First-principles data

| Compound | Symmetry | System | Functional | Remark | Result |
|---|---|---|---|---|---|
| ordered Sc1.5In0.5N | P63/mmc | - | OFR2 | - | average DOS within approximately ±0.4 eV of the Fermi level 0.327 states/eV per atom |
| BaAl2Se4 | Cccm | - | AM05 | - | m_e* 0.23 m_e |
| PtPdCu6 | P4/mmm | neutral Pd-on-Cu antisite (next to 8 Cu, 2 Pd and 2 Pt), 32-atom cell | DFT-PBEsol | - | average DOS within approximately ±0.4 eV of the Fermi level 0.467 states/eV per atom |
| ZrNiCuSi2 | I-4m2 | (100) face, t_film = 5.6 Å | r2SCAN+rVV10 | - | WF 4.7 eV |
| YAlGeO5 | Pbam | Mg-on-Al substitution (Mg_Al), 1 out of 4 | DFT (r2SCAN) | - | M_tot per cell 1 μB; largest atomic spin magnetic moment 0.415 μB |
| Mg5Ag6Al | C2/m | neutral Al antisite on the Ag site (Al_Ag) (next to 6 Ag, 1 Al and 7 Mg), 24-atom supercell | MVS | - | average DOS within approximately ±0.4 eV of the Fermi level 0.249 states/eV per atom |
| WCo3Al2 | P4/mmm | (101) surface, 5.3 Å film | DFT (r2SCAN) | doubtful: the cells may be in different spin or electronic states, so their differences needn't come from the stated change | surface energy σ 3.1 J/m² |
| Rb2InBiBr6 | R3 | Ba substituting for Rb (site 1 of 2), 1 in 6 | DFT (r2SCAN) | - | substitution energy -0.5 eV |
| Mg6ZnIn2 | P-62m | - | PET-OMat-S (machine-learned potential) | - | K_0 43 GPa |
| KSmPdO3 | C2/m | (100) face, t_film = 6.3 Å | hybrid DFT (HSE06) | - | electron affinity 1.6 eV |
| Zr2TiO6 | P42/mnm | (100) face, t_film = 4.8 Å | DFT-PBEsol | - | surface energy σ 1.0 J/m² |
| In2GaPAs2 | Pm | - | DFT (r2SCAN) | - | V/N 26 Å3/atom |